Simulation summary

Q: What does r2SCAN on HSE06 geometries give for a vacancy of Si next to interstitial Li in alpha-quartz SiO2 (P3221) (charge -2, spin 1/2, about C1 symmetry, nucleus: O with 2 Si at 1.61 to 1.64 Å, 2.62 Å from the atom with the most spin) (remark: HSE06, which gave the structure, may spread the hole too far; in a test radical the isotropic part was over 25% off the all-electron value)?
A: The isotropic part of the ¹⁷O hyperfine tensor is -14.0 MHz and the anisotropic ¹⁷O hyperfine coupling constant b (A∥ = a + 2b) is -2.81 MHz.

Q: What does r2SCAN on HSE06 geometries give for a carbon dopant on an oxygen site (CO) in monoclinic HfO$_{2}$ (P2$_{1}$/c) (charge +3, spin 1/2, on the O site with 3 Hf at a mean 2.08 Å, about C1 symmetry, nucleus: O with 4 Hf at 2.12 to 2.28 Å, 2.52 Å from the atom with the most spin) (remark: in a test radical the isotropic part was over 25% off the all-electron value)?
A: The isotropic part of the ¹⁷O hyperfine tensor is -15.2 MHz and the anisotropic ¹⁷O hyperfine coupling constant b (A∥ = a + 2b) is -3.55 MHz.

Q: What does DD-PBE0 on HSE06 geometries give for an interstitial tungsten atom (W$_{\mathrm{i}}$) in corundum (Al$_{2}$O$_{3}$) (charge +1, spin 1/2, about Ci symmetry, nucleus: O with 4 Al at 1.87 to 2.20 Å and 1 W at 2.13 Å, 2.13 Å from the atom with the most spin, mean of 2 alike)?
A: The isotropic part of the ¹⁷O hyperfine tensor is 1.82 MHz, the anisotropic ¹⁷O hyperfine coupling constant b (A∥ = a + 2b) is -4.21 MHz, the nuclear quadrupole coupling constant of ¹⁷O is 1.81 MHz and the Voronoi spin population of the atom is 0.039 electrons.

Task: estimate the HSE06 result for interstitial Zr in monoclinic ZrO2 (P21/c) (charge +3, spin 1/2, about C1 symmetry, nucleus: O with 4 Zr at 2.07 to 2.30 Å, 4.02 Å from the atom with the most spin).
Answer: isotropic part of the ¹⁷O hyperfine tensor -0.60 MHz, anisotropic ¹⁷O hyperfine coupling constant b (A∥ = a + 2b) -2.20 MHz, nuclear quadrupole coupling constant of ¹⁷O 0.75 MHz, η$_{Q}$ 0.44, Voronoi spin population of the atom 0.016 electrons and net p-electron spin within the atom's projector augmented-wave sphere 0.007 electrons